Computed values

formula	space group	system	theory	remark	result
wurtzite BeO	P6_3mc, no. 186	Hf_Be, charge +2, no free-carrier scattering, 1e20 defects/cm³	HSE06 (partly with r2SCAN force constants) + T-matrix and Boltzmann transport	the same calculation in r2SCAN missed its lab check on dopants that give free carriers; the defect's scattering is probably a little low; rough, as a distortion around the defect is nearly unstable	phonon thermal conductivity normal to the c-axis at 300 K 123 W m-1 K-1; κ_L ∥ c at 300 K 133 W m-1 K-1
SiO2 on unstrained Si0.25Ge0.75(001)	-	O atom (bonded to 2 Si at 1.62 to 1.63 Å with an angle of 137°; 5.7 Å into the amorphous SiO2 from the interface) in a stack	PBEsol ΔSCF on HSE06 geometries	atoms' shifts narrowly missed their lab check; one small model of the interface; the alloy is an ordered stand-in	O 1s binding energy shift relative to the average inside the amorphous SiO2 -0.01 eV; O 1s BE shift due to initial-state effects, relative to the average BE inside the a-SiO2 layer 0.05 eV; total minus initial-state O 1s core-level shift (both relative to the mean line inside the amorphous SiO2) -0.06 eV
amorphous HfO2 surface bearing 6.7 OH groups per nm²	-	reaction O-H* + GaMe3 → O-GaMe2* + CH4 (GaMe3 = trimethylgallium), 1.19 nm² cell, gas at 10 Pa	transition-state theory on r2SCAN+rVV10	this method missed its lab check on sticking probabilities; one patch of a glass that a learned potential made	log10 of the site-normalized net reaction rate in s⁻¹ at 150 °C, with competing channels neglected 4.4; log10 of the site-normalized net reaction rate in s⁻¹ at 250 °C, with competing channels neglected 4.2; log10 of the site-normalized net reaction rate in s⁻¹ at 350 °C, with competing channels neglected 3.5; log10 of the site-normalized net reaction rate in s⁻¹ at 450 °C, with competing channels neglected 2.9
Sb in place of one Nb atom 0.7 Å below the Si-terminated NbSi2(10-12) surface	-	Sb relaxes off the site	RPBE on rescaled rev-vdW-DF2 geometries	the same calculation in rev-vdW-DF2 missed its lab check on pure metals	ΔE_sub (Sb from SbH3(g) − 3/2 H2(g), Nb to Nb(s)) 0.38 eV
phenol adsorbed on bare CoSi2(111), ending in a Si-Co-Si trilayer	-	coverage 0.91 per nm², intact	r2SCAN+rVV10	not checked against measurements	adsorption energy (negative if bound) -0.84 eV
a-InGaZnO (In:Ga:Zn = 1:1:2)	-	Zn atom (with a share of the trapped electrons; neighbours O at 1.91, 1.95 and 2.02 Å; nearest metal In at 2.60 Å; 2.06 Å from the defect) at an O vacancy holding one H (charge -1; as H on metal; the missing O was bonded to 2 Ga and 1 Zn; nearest metals In at 1.8 Å, Zn at 2.1 Å, Ga at 2.7 Å, In at 3.0 Å and Ga at 3.1 Å)	HSE06 ΔSCF on r2SCAN geometries	not checked against measurements; a learned potential made the glass; it may ionize in a larger cell; metals trap two of the electrons, and in HSE06 such forms are almost never as stable as charge +1; without the cell's charged background, about 0.2 eV higher per unit of positive charge	Zn 2p binding energy relative to the average for zinc in the defect-free film -0.46 eV
SiF2I* on Si-terminated NiSi2(111)	-	-	r2SCAN+rVV10//rev-vdW-DF2	the same calculation in rev-vdW-DF2 missed its lab check	formation energy with HF(g), SiH4(g), HI(g) and H2(g) as reference species -4.22 eV
clean (0001) facet of Ru	-	trimethylaluminium adsorbed on a full inhibitor layer of acetic acid (bound by AcOH → C2H3O2* + ½ H2; 7.6 per nm²), less one molecule per cell,, 1.57 nm² cell, gas at 10 Pa	transition-state theory on optB88-vdW//r2SCAN+rVV10	not checked against measurements; the inhibitors move aside, over an unknown barrier; with estimated vibrations	log10 θ_mol,eq (fractional, non-reactive) at 250 °C -6.6
aluminum nitride (AlN)	-	Hg_Al, in its lowest form at each charge	HSE06	not checked against measurements	lowest eigenvalue of the elastic dipole tensor in charge state -1, with the Fermi level at the VBM (positive for lattice expansion) 10.6 eV; intermediate principal value of the elastic dipole tensor (positive = expansive) for charge state -1, Fermi level at the VBM 18.3 eV; highest elastic dipole principal value for the defect with charge -1, Fermi level at the top of the valence band (expansion positive) 18.3 eV
the reaction Ir(MeCp)(cod)* + H* → Ir(cod)* + MeCpH* on Ir(211)	-	MeCpH: 1-methylcyclopentadiene, cod: 1,5-cyclooctadiene	rev-vdW-DF2	this method puts whole depositions too far uphill	energy change of the surface reaction, each species adsorbed on its own -1.28 eV
gas-phase dissociation GeH2Ph⁺ → GeH2⁺ (as loosely held pieces) + Ph	-	-	ωB97M-V//ωB97X-D3(BJ)	not checked against measurements	dissociation energy (T = 0 K) 4.55 eV
Si(111), with one H on each top Si atom	-	etch step (*Si)SiI3 → *SiI + SiI2(g) (SiI2 leaving), 1.15 nm² cell	transition-state theory on r2SCAN+rVV10	this method missed its lab check on barriers	log10(k/s⁻¹) for barrier crossing at 25 °C -12.2; log10(k/s⁻¹) for barrier crossing at 250 °C -1.4; log10(k/s⁻¹) for barrier crossing at 600 °C 4.4
reactant-complex minimum on the gas-phase potential energy surface for the protolysis Al(CH3)3 + HN(CH3)2 → Al(N(CH3)2)(CH3)2 + CH4	-	singlet	PBE0-D3(BJ)//ωB97X-D3(BJ)	not checked against measurements	enthalpy relative to the separated reactants at 298 K -115.2 kJ mol⁻¹
barium nickel silicide (BaNi2Si2)	Cmcm, no. 63	r2SCAN structure, axes b < a < c	r²SCAN	-	mean Fermi velocity v_F 5.05 ×10⁵ m/s
CrB-type CaSi	Cmcm	averaged over orientations, single crystal with fully diffuse surfaces	r2SCAN + a Boltzmann size-effect model	not checked against measurements; its bulk resistivity comes from a calculation that missed its lab check	resistivity of a 5 nm wide square wire at 295 K 120 μΩ-cm; resistivity of a 10 nm wide square wire at 295 K 81.2 μΩ-cm; resistivity of a 20 nm wide square wire at 295 K 61.3 μΩ-cm; resistivity of a 50 nm wide square wire at 295 K 49.7 μΩ-cm
elementary step *RhCl(PF3)2 + *Zn(C2H5) → *Rh(PF3)2 + *Zn(C2H5)Cl on the Rh(111) surface	-	-	rev-vdW-DF2	this method missed its lab check; only an estimate, as no saddle converged; a reactant or product has no intact minimum	E_act vs. separately adsorbed reactants 0.56 eV
wurtzite GaN with Ca on 16.7% of the cation sites and Si on 16.7% of the cation sites	-	(0001) film at +2% biaxial strain, one quasi-random Ga32Ca8Si8N48 cell	r²SCAN	not checked against measurements	lattice parameter a 3.306 Å; c-axis lattice parameter 5.146 Å
Al2O3 on the As-terminated (001) face of GaAs	-	Al atom (bonded to 6 O at 1.84 to 2.03 Å; 6.1 Å into the amorphous Al2O3 from the interface) in a stack	HSE06	one small model of the interface	IAO-derived net atomic charge q(Al) in the ground state 1.30 e
a-InGaZnO (In:Ga:Zn = 5:1:3)	-	Zn atom (bonded to 4 O at 1.92 to 2.00 Å), defect-free, quenched sample 2	r2SCAN with semicore states	such values missed their lab check; a learned potential made the glass; the sign means little, as η is near 1	⁶⁷Zn C_Q 20.5 MHz
(100)-oriented copper with a clean surface	-	etch step CH3F(g) → CH3 (on 2 Cu) + F (on 2 Cu) (CH3F breaking its C-F bond), 1.01 nm² cell	RPBE//r2SCAN+rVV10	not checked against measurements	adsorption energy before reaction (negative if bound) 0.19 eV; ΔE_rxn (separated reactants → product) 0.02 eV
dipolar dissociation (DD) channel e⁻ + WClBr3 → Br⁻ + [WClBr2]⁺ + e⁻ (gas phase)	-	-	B2GP-PLYP-D3(BJ)//ωB97X-D3(BJ)	not checked against measurements; a ground state's spin is unsure	thermodynamic energy threshold E_thr at 0 K 8.11 eV
aqueous [In(C6H6O7)(H2O)4]⁺	-	pentagonal bipyramidal, singlet, ligand bound by 1 alcohol OH and 2 carboxyl O, protonated at carboxyl O and coordinated alcohol O; ligand, in any protonation state: citrate	ωB97M-V/SMD//B3LYP-D4 with no outer waters	-	highest occupied molecular orbital (HOMO) energy -10.176 eV; orbital energy of the possibly diffuse LUMO 0.061 eV; implicit solvation energy -603.6 kJ mol⁻¹; dipole moment (origin at the center of mass) 32.37 D
methylated amorphous SiO2 as a model for SiOCH, with 2.8 Si–CH3 nm⁻² and 1.4 OH nm⁻²	-	reaction O-H* + MoO2Cl2 → O-MoO2Cl* + HCl at a full inhibitor layer of butylphosphonic acid (bound by BuPO3H2 + OH* → PC4H10O3* + H2O; 0.7 per nm²), 1.45 nm² cell, gas at 10 Pa	transition-state theory on optB88-vdW//r2SCAN+rVV10	not checked against measurements; an unconfirmed saddle; one patch of a glass that a learned potential made; the separated products may be too high; the slab may have a lower form; with estimated vibrations	log10 of the site-normalized net reaction rate in s⁻¹ at 250 °C, with competing channels neglected -6.1; log10 of the site-normalized net reaction rate in s⁻¹ at 400 °C, with competing channels neglected -4.8; log10 of the site-normalized net reaction rate in s⁻¹ at 550 °C, with competing channels neglected -3.9
amorphous InGaZnO4 bearing 6.9 OH groups per square nanometer	-	Ga atom (in CH4GaO; bonded to C and O, and to 2 O of the surface) of the adsorbed product of the step O-GaMe2* + H2O → O-GaMe(OH)* + CH4 (earlier: GaMe3 binds at O-H and loses Me as CH4), coverage 0.86 per nm²	r2SCAN ΔSCF on r2SCAN+rVV10 geometries	its lab check passed, but had no case like this; one small patch, and a learned potential made the glass; the surface is metastable, as it has a lower form; the product may have lower forms	ΔE_B(Ga 2p3/2) relative to the substrate line 0.72 eV; Ga 2p3/2 initial-state shift vs. the substrate line 0.44 eV; final-state (screening) contribution to the Ga 2p3/2 binding energy shift from the substrate line 0.28 eV